Compound, Space group, System, Theory, Remark, Result, experiment
In3O6Sn, "Ia-3, no. 206", (111) surface, r2SCAN+rVV10, -, E_vac − EF 3.98 eV, -
Ag3P6Si3Sn2, "I-43m, no. 217", (321) surface, DFT-r2SCAN, may be polar, surface energy γ 0.93 J m-2, -
Cs9In5As8, Ccce, -, r2SCAN+rVV10, -, net magnetization 0.00 μB per atom, -
O8SnTi3, "Immm, no. 71", -, "Meep, on r2SCAN with the gap of HSE06", -, flat-lens zone efficiency at λ = 633 nm 50 %, -
normal spinel Ga2MnO4, -, -, r2SCAN+U, -, average volume per atom 10.8 Å³ per atom, -
O10Sn3Zn4, "P-421m, no. 113", -, DFT-r2SCAN, -, average volume per atom 11.8 Å³ per atom, -
ordered Mg0.2Cd0.8S, "I-4, no. 82", -, r2SCAN+rVV10, -, average volume per atom 24.4 Å³ per atom, -
O2Ti, "C2/m, no. 12", temperature: 300, DFT-r2SCAN, -, "κL along the highest-κ direction at room temperature (r2SCAN, BTE) 10.19 W/m·K; Tr(κL)/3 of the isotopically pure material at room temperature (BTE, r2SCAN functional) 7.02 W/m·K; four-phonon contribution to the total scattering rate of heat-carrying phonons at room temperature (BTE, r2SCAN) 7.4 %; Λ50 at room temperature (phonon BTE, r2SCAN) 48.2 nm; lattice contribution to the thermal conductivity along a at room temperature (Boltzmann transport, r2SCAN functional) 2.56 W/m·K; phonon thermal conductivity along b at room temperature from r²SCAN Boltzmann transport calculations 10.19 W/m·K", "O2Ti (tetragonal): thermal conductivity = 8.4 W/(m K) (single crystal, in the basal plane, 298 K)"